{"formula": "La₂TeS₂", "sg": "P3̄m1, No. 164", "case": "(0001) slab, terminated by S over La", "xc": "r2SCAN+rVV10", "tensile surface stress averaged over directions [N/m]": 2.4}
{"formula": "CaPdPb", "sg": "P6̄2m, No. 189", "case": "(101̄0) slab, terminated by Ca over Pd", "xc": "r²SCAN", "tensile surface stress averaged over directions [N/m]": 0.7}
{"formula": "Zr2N", "sg": "P42/mnm", "case": "(110) surface, ending in Zr over Zr2N2", "xc": "r²SCAN", "tensile surface stress averaged over directions [N/m]": 1.6}
{"formula": "Rb₂SnAs₂", "sg": "Ibam, No. 72", "case": "(130) slab, terminated by Rb over half a plane of As and As", "xc": "r2SCAN+rVV10", "tensile surface stress averaged over directions [N/m]": 0.2}
{"formula": "V₂O(PO₄)", "sg": "I4₁/amd, No. 141", "case": "(110) slab, terminated by half a plane of OP over V₂O₄", "xc": "r²SCAN", "tensile surface stress averaged over directions [N/m]": 0.2}
{"formula": "MgCu₂ Laves phase", "case": "(100) slab, terminated by half a plane of Cu over Mg", "xc": "r²SCAN", "tensile surface stress averaged over directions [N/m]": 0.7}
{"formula": "orthorhombic sodium amide", "case": "(111) slab, terminated by H over H and N", "xc": "r²SCAN", "tensile surface stress averaged over directions [N/m]": 0.1}
{"formula": "SrCaTi₂O₆", "sg": "Pmc2₁, No. 26", "case": "(010) slab, terminated by 2 O over O", "xc": "r²SCAN", "tensile surface stress averaged over directions [N/m]": 1.0}
{"formula": "ErAsTe", "sg": "Pnma", "case": "(102) surface, ending in As over Te, Te, As and Er", "xc": "r²SCAN", "remark": "4f levels left out", "tensile surface stress averaged over directions [N/m]": 0.7}
{"formula": "Sr₂Cu₂ZrSe₅", "sg": "C2/m, No. 12", "case": "(201̄) slab, terminated by half a plane of ZrSe₂ over Cu", "xc": "r²SCAN", "tensile surface stress averaged over directions [N/m]": -0.5}
{"formula": "VAuGa", "sg": "P4/nmm", "case": "(001) surface, ending in Au over Ga", "xc": "r²SCAN", "tensile surface stress averaged over directions [N/m]": -0.7}
{"formula": "La₃GaO", "sg": "Pm3̄m, No. 221", "case": "(110) slab, terminated by half a plane of La over LaGaO", "xc": "r2SCAN+rVV10", "tensile surface stress averaged over directions [N/m]": 2.3}
{"formula": "YSc₂", "sg": "C2/m, No. 12", "case": "(001) slab, terminated by Y over Sc", "xc": "r²SCAN", "tensile surface stress averaged over directions [N/m]": 0.5}
{"formula": "Ga₄GeS₇", "sg": "Pc, No. 7", "case": "(010) slab, terminated by GaS over Ge", "xc": "r²SCAN", "tensile surface stress averaged over directions [N/m]": -0.3}
{"formula": "ScHf₂Zr₃N₆", "sg": "C2/m, No. 12", "case": "(001) slab, terminated by half a plane of Zr over 3 N", "xc": "r²SCAN", "tensile surface stress averaged over directions [N/m]": 0.8}
{"formula": "LuZrSb", "sg": "I4/mmm", "case": "(101) surface, ending in half a plane of Zr over Lu", "xc": "r²SCAN", "tensile surface stress averaged over directions [N/m]": 0.9}
{"formula": "Zr₂CoP", "sg": "P2₁/m, No. 11", "case": "(001) slab, terminated by Zr over P", "xc": "r²SCAN", "tensile surface stress averaged over directions [N/m]": -0.3}
{"formula": "La₆As₅Se", "sg": "C2/m, No. 12", "case": "(101̄) slab, terminated by La₆As₅Se over La₆As₅Se", "xc": "r2SCAN+rVV10", "tensile surface stress averaged over directions [N/m]": 1.1}
{"formula": "K₂CdSb(SH)S₃", "sg": "P1̄, No. 2", "case": "(011) slab, terminated by SH over K", "xc": "r2SCAN+rVV10", "tensile surface stress averaged over directions [N/m]": 0.2}
{"formula": "CaAg₄", "sg": "I4/m, No. 87", "case": "(121) slab, terminated by CaAg₄ over CaAg₄", "xc": "r²SCAN", "tensile surface stress averaged over directions [N/m]": 1.0}
{"formula": "Y₂Pd₂In", "sg": "P4/mbm, No. 127", "case": "(201) slab, terminated by Pd over Y", "xc": "r²SCAN", "tensile surface stress averaged over directions [N/m]": 0.9}
{"formula": "Hf₂Ga", "sg": "I4/mcm, No. 140", "case": "(100) slab, terminated by half a plane of Ga over Hf", "xc": "r²SCAN", "tensile surface stress averaged over directions [N/m]": 2.6}
{"formula": "Ba₄Hf₃O₁₀", "sg": "I4/mmm, No. 139", "case": "(001) slab, terminated by O over Ba", "xc": "r²SCAN", "tensile surface stress averaged over directions [N/m]": 1.4}
{"formula": "monoclinic Nb₆C₅", "case": "(101̄) slab, terminated by Nb over Nb₄C₅", "xc": "r²SCAN", "tensile surface stress averaged over directions [N/m]": 3.6}